Computed values

Crystal	Space group	Case	Functional	Remark	¹¹⁵In isotropic hyperfine constant [MHz]	b(¹¹⁵In) (A∥ = a + 2b) [MHz]
bixbyite In<sub>2</sub>O<sub>3</sub>	-	Zn replacing In (ZnIn), charge 0, spin 1/2, on the In site with 6 O at a mean 2.19 Å, about C2 symmetry, nucleus: In with 6 O at 2.12 to 2.24 Å, 2.24 Å from the atom with the most spin, mean of 2 alike	HSE	a lower, rearranged state exists; the isotropic part lacks core polarization	-65.5	-0.95
ZnGaInO<sub>4</sub>	No. 10	oxygen–indium divacancy (VO–VIn), Ga and Zn ordered in rows, charge 0, spin 1/2, on the In site with 6 O at a mean 2.19 Å and the O site with 3 In and 1 Zn at a mean 2.12 Å, about Cs symmetry, nucleus: In with 6 O at 2.09 to 2.26 Å, 2.22 Å from the atom with the most spin, mean of 2 alike	PBEsol on HSE06 geometries	the isotropic part lacks core polarization	-88.1	-1.65